First-principles data

- clean Ru(0001), tetrakis(ethylmethylamido)hafnium adsorbed on a full inhibitor layer of butanal (bound by butanal → C4H7O* + ½ H2; 3.8 per nm²), less one molecule per cell,, 1.57 nm² cell: rev-vdW-DF2//r2SCAN+rVV10 (remark: not checked against measurements) adsorption energy for molecular (undissociated) adsorption, negative if favorable -0.97 eV
- amorphous SiO2 with 4.1 OH per nm², carrying the product of O-H* + Ru(C6H6)(chd) → O-Ru(C6H6)(chd·H)*, H2 adsorbed, 1.45 nm² cell: r2SCAN+rVV10 (remark: not checked against measurements; one patch of a glass that a learned potential made; the precursor's own reaction is doubtful; the reference surface relaxed to a lower form; the slab has a lower form) adsorption energy for molecular (undissociated) adsorption, negative if favorable -0.09 eV
- clean W(110), MoOCl4 adsorbed on a full inhibitor layer of aniline (bound by aniline → C6H6N* + ½ H2; 2.0 per nm²), 1.48 nm² cell: rev-vdW-DF2//r2SCAN+rVV10 (remark: not checked against measurements) adsorption energy for molecular (undissociated) adsorption, negative if favorable -5.05 eV
- amorphous Si3N4 with 4.3 NH2 and 4.3 NH per nm², RuO4 adsorbed on a full inhibitor layer of butyltrihydroxysilane (bound by Si(nBu)(OH)3 + NH2* → SiC4H11O3* + NH3; 3.4 per nm²), less one molecule per cell,, 1.16 nm² cell: HSE06-D3(BJ)//r2SCAN+rVV10 (remark: not checked against measurements; one patch of a glass that a learned potential made; the reference layer relaxed to a lower form; the slab has a lower form) adsorption energy for molecular (undissociated) adsorption, negative if favorable -0.81 eV